{"compound": "Al adatom on Rh(100)", "method": "transition-state theory on PBEsol with r2SCAN+rVV10's prefactor", "remark": "the same calculation in r2SCAN+rVV10 missed its lab check on barriers; the prefactor is assumed, and may be tenfold off", "surface exchange rate per path for the adatom at 25 °C [s⁻¹]": 2.8e-12, "surface exchange rate per path for the adatom at 100 °C [s⁻¹]": 2.3e-07, "surface exchange rate per path for the adatom at 250 °C [s⁻¹]": 0.091, "surface exchange rate per path for the adatom at 400 °C [s⁻¹]": 120}
{"compound": "single W adatom on Ru(0001) with 0.25 ML Ag substituted into the top layer", "method": "transition-state theory on PBEsol", "remark": "not checked against measurements; the added element's arrangement is assumed; the prefactor is assumed, and may be tenfold off", "surface exchange rate per path for the adatom at 25 °C [s⁻¹]": 2.2e-29, "surface exchange rate per path for the adatom at 100 °C [s⁻¹]": 4e-21, "surface exchange rate per path for the adatom at 250 °C [s⁻¹]": 1e-11, "surface exchange rate per path for the adatom at 400 °C [s⁻¹]": 1.7e-06}
{"compound": "Ti adatom on Al(100)", "method": "transition-state theory on RPBE with r2SCAN+rVV10's prefactor", "remark": "the same calculation in r2SCAN+rVV10 missed its lab check on barriers; functionals disagree on its spin; the prefactor is assumed, and may be tenfold off", "surface exchange rate per path for the adatom at 25 °C [s⁻¹]": 4.5e+09, "surface exchange rate per path for the adatom at 100 °C [s⁻¹]": 1.8e+10, "surface exchange rate per path for the adatom at 250 °C [s⁻¹]": 8.4e+10, "surface exchange rate per path for the adatom at 400 °C [s⁻¹]": 2e+11}
{"compound": "single W adatom on Mo(110) with 0.25 ML Mg substituted into the top layer", "method": "transition-state theory on PBEsol with r2SCAN+rVV10's prefactor", "remark": "not checked against measurements; the added element's arrangement is assumed; the prefactor is assumed, and may be tenfold off", "surface exchange rate per path for the adatom at 25 °C [s⁻¹]": 6.5e-24, "surface exchange rate per path for the adatom at 100 °C [s⁻¹]": 1.1e-16, "surface exchange rate per path for the adatom at 250 °C [s⁻¹]": 1.9e-08, "surface exchange rate per path for the adatom at 400 °C [s⁻¹]": 0.00071}
{"compound": "a single Zn adatom on Au(111)", "method": "transition-state theory on PBEsol with r2SCAN+rVV10's prefactor", "remark": "the same calculation in r2SCAN+rVV10 missed its lab check on barriers; the prefactor is assumed, and may be tenfold off", "surface exchange rate per path for the adatom at 25 °C [s⁻¹]": 1.4, "surface exchange rate per path for the adatom at 100 °C [s⁻¹]": 400, "surface exchange rate per path for the adatom at 250 °C [s⁻¹]": 240000, "surface exchange rate per path for the adatom at 400 °C [s⁻¹]": 8.6e+06}
{"compound": "V adatom on Cu(110)", "method": "transition-state theory on r2SCAN+rVV10", "remark": "this method missed its lab check on barriers; the adatom is metastable, as it's lower once it enters or rearranges the surface; the prefactor is assumed, and may be tenfold off", "surface exchange rate per path for the adatom at 25 °C [s⁻¹]": 2e+08, "surface exchange rate per path for the adatom at 100 °C [s⁻¹]": 1.3e+09, "surface exchange rate per path for the adatom at 250 °C [s⁻¹]": 1.1e+10, "surface exchange rate per path for the adatom at 400 °C [s⁻¹]": 3.7e+10}
{"compound": "Sn adatom on W(100)", "method": "transition-state theory on PBEsol with r2SCAN+rVV10's prefactor", "remark": "the same calculation in r2SCAN+rVV10 missed its lab check on barriers; the prefactor is assumed, and may be tenfold off", "surface exchange rate per path for the adatom at 25 °C [s⁻¹]": 6.7e-17, "surface exchange rate per path for the adatom at 100 °C [s⁻¹]": 4.2e-11, "surface exchange rate per path for the adatom at 250 °C [s⁻¹]": 0.00017, "surface exchange rate per path for the adatom at 400 °C [s⁻¹]": 0.76}
{"compound": "a single Zr adatom on Ir(100)", "method": "transition-state theory on PBEsol with r2SCAN+rVV10's prefactor", "remark": "the same calculation in r2SCAN+rVV10 missed its lab check on barriers; the prefactor is assumed, and may be tenfold off", "surface exchange rate per path for the adatom at 25 °C [s⁻¹]": 4.1e-19, "surface exchange rate per path for the adatom at 100 °C [s⁻¹]": 6.3e-13, "surface exchange rate per path for the adatom at 250 °C [s⁻¹]": 7.2e-06, "surface exchange rate per path for the adatom at 400 °C [s⁻¹]": 0.058}
{"compound": "Ni adatom on Ag(110)", "method": "transition-state theory on PBEsol with r2SCAN+rVV10's prefactor", "remark": "the same calculation in r2SCAN+rVV10 missed its lab check on barriers; the adatom is metastable, as it's lower once it enters or rearranges the surface; the prefactor is assumed, and may be tenfold off", "surface exchange rate per path for the adatom at 25 °C [s⁻¹]": 1.2e+07, "surface exchange rate per path for the adatom at 100 °C [s⁻¹]": 1.4e+08, "surface exchange rate per path for the adatom at 250 °C [s⁻¹]": 2.3e+09, "surface exchange rate per path for the adatom at 400 °C [s⁻¹]": 1.1e+10}